DFT results

| Crystal | Space group | Method | E_f [eV per atom] | observed |
|---|---|---|---|---|
| LuPt2 | Fd-3m | r2SCAN | -1.1 | - |
| KNaMn2O4 | P21/m | r2SCAN+U+rVV10 | -2.0 | - |
| Li3LaSb2 | P-3m1 | PBE | -0.9 | - |
| Li2MoO4 | I-42d | r2SCAN | -2.3 | Li2MoO4 (hexagonal, R-3): formation enthalpy -1521 kJ/mol |
| tetragonal Ta₂Os₅SiB₂ | P4/mbm, no. 127 | PBE | -0.5 | - |
| Cu3Au-type LiAu₃ | - | r2SCAN | -0.4 | - |
| hexagonal UHS | P6₃/mmc, no. 194 | PBE | -1.0 | - |
| hexagonal LiBeMoO₃ | P6₃mc, no. 186 | r2SCAN+U | -2.2 | - |
| monoclinic Na₃FeF₅ | C2/c, no. 15 | r2SCAN+U | -2.7 | - |
| monoclinic Gd₂Ge₂WSiO₁₂ | C2, no. 5 | r2SCAN+U | -2.7 | - |
| FeBeSi | P4/nmm | r2SCAN | -0.1 | - |
| hexagonal TaOs₃SiB | P6̄2m, no. 189 | r2SCAN | -0.5 | - |
| Co3F10 | P-1 | r2SCAN+U | -1.9 | - |
| orthorhombic ZrFe₆Ga₆ | Immm, no. 71 | r2SCAN | -0.3 | - |
| orthorhombic LaGdSb₄ | Cmc2₁, no. 36 | r2SCAN | -0.9 | - |
| rhombohedral H₃PO | R3m, no. 160 | r2SCAN+D4 | -0.6 | - |